LAK predicts that the (100) surface of GeSi5 (space group Imm2, #44) (3.9 Å layer with hydrogen surface passivation) has a calculated smallest direct gap of 2.642 eV.
DFT (PBEsol) gives the (001) surface of tetragonal lithium indium oxide (film thickness 9.5 Å) a calculated smallest direct gap of 1.466 eV.
DFT (PBE) predicts that KYS2 (space group R-3m, #166) has a calculated smallest direct gap of 3.041 eV.
HSE06@PBE predicts that a 2D form of ordered Cd0.5Zn0.5Cl2 (space group C2/m, #12) (number of layers: 1) has a calculated smallest direct gap of 5.432 eV.
DFT (PBEsol) gives a (110) slab of boron phosphide (thickness t ≈ 10 Å) a calculated smallest direct gap of 1.446 eV.
HSEsol gives Ca4PSbO (space group I4mm, #107) a calculated smallest direct gap of 2.034 eV.
DFT (PBEsol) predicts that the (001) surface of ordered Sn0.5Ge0.5O2 (space group P-42_1m, #113) (film thickness 12.2 Å) (remark: doubtful: the gap is so narrow that the bands may be crossed or inverted) has a calculated smallest direct gap of 0.057 eV.
DFT (PBE) gives the (100) surface of ZrO2 (space group P42/nmc) (7.2 Å film) a calculated smallest direct gap of 3.558 eV. In experiments on ZrO2 (tetragonal, P42/nmc), the smallest direct gap is 5.87 eV (film, nanostructure, 5 nm layers in Al2O3 nanolaminate, Al2O3 absorption subtracted, optical transmission and reflection).
HSE06@PBE predicts that the (001) surface of monoclinic zinc tungstate (film thickness 5.0 Å) has a calculated smallest direct gap of 5.711 eV.
HSE06@PBE predicts that the (110) surface of B3 aluminum phosphide (film thickness 15.6 Å) has a calculated smallest direct gap of 2.457 eV. Experimentally, bulk AlP (zincblende, F-43m) has a smallest direct gap of 3.63 eV (at zone centre, extrapolated to 0 K).
hybrid DFT (HSE06) gives a 2D form of ordered Hf0.5Ti0.5S2 (space group P2/m, #10) (number of layers: 1) a calculated smallest direct gap of 1.153 eV.
PBE+D3 gives the (11-20) surface of In2NP (space group P3m1, #156) (film thickness 5.8 Å) a calculated smallest direct gap of 0.639 eV.